Computed values

According to scalar-relativistic r2SCAN, a free pair of neutral helium and titanium atoms (lowest-lying state found, central collision (b = 0), energy in the centre-of-mass frame) (remark: not checked against measurements) has a turning-point distance for a collision energy of 300 eV of 0.3668 angstrom, a turning-point distance for a collision energy of 1000 eV of 0.210 angstrom and a turning-point distance for a collision energy of 3000 eV of 0.1082 angstrom.

According to r2SCAN+rVV10, a 2-atom Pt cluster on bare WC(0001), ending in W (lowest heaped or upright form) has a min. d(Pt–Pt), intracluster of 2.40 angstrom, a nearest-neighbor distance to a surface W atom of 2.55 angstrom, a cluster charge by Bader (QTAIM) partitioning of -0.93 e, a Σm_Hirshfeld over the cluster atoms (spin only) of 1.0 μB and an E_adh, frozen free-cluster reference (positive = bound) of 5.67 eV.

According to scalar-relativistic Hartree-Fock, a free pair of neutral nickel and technetium atoms (lowest-lying state found, measured from the free-atom dissociation limit) (remark: not checked against measurements) has a potential energy of interaction with the atoms 0.3 Å apart of 7751.7 eV, a potential energy of interaction with the atoms 0.35 Å apart of 5207.3 eV, a potential energy of interaction with the atoms 0.4 Å apart of 3613.7 eV, a potential energy of interaction with the atoms 0.45 Å apart of 2573.6 eV, a potential energy of interaction with the atoms 0.5 Å apart of 1887.9 eV and a potential energy of interaction with the atoms 0.6 Å apart of 1020.4 eV.

According to transition-state theory on r2SCAN+rVV10, the reaction O-H* + Ru(tmm)(CO)3 → O-Ru(CO)3(tmm·H)* (Ru(tmm)(CO)3 = tricarbonyl(trimethylenemethane)ruthenium) at a full inhibitor layer of acetic acid (bound by AcOH + OH* → C2H3O2* + H2O; 3.4 per nm²) on W native oxide, modeled as a-WO3 with 4.1 OH/nm² (1.46 nm² surface unit cell, gas-phase pressure of 10 Pa) (remark: not checked against measurements; an unconfirmed saddle; one patch of a glass that a learned potential made; the product can fall back, so it assumes a further step that takes 1 s; with estimated vibrations) has a log10(r_net / s⁻¹) per site at 150 °C, competing reactions neglected of -18.4, a log10(r_net / s⁻¹) per site at 250 °C, competing reactions neglected of -17.6 and a log10(r_net / s⁻¹) per site at 350 °C, competing reactions neglected of -17.0.